Simulation summary

When Sc6Cu4AlIn (I4/mmm) is calculated with vdW-DF3-opt2, the formation energy per atom is -0.36 eV atom⁻¹. We ran DFT (PBEsol) on MoRu2IrAl2 (I4mm) and found that its formation energy per atom is -0.55 eV atom⁻¹. When Ga2Al4P3As3 (Pmm2) is calculated with PET-OMAD-S+D3(BJ) (machine-learned potential), the formation energy per atom is -0.39 eV atom⁻¹. When AgCNSe (Pnnm) is calculated with PET-OMat-S (machine-learned potential), the formation energy per atom is 0.25 eV atom⁻¹.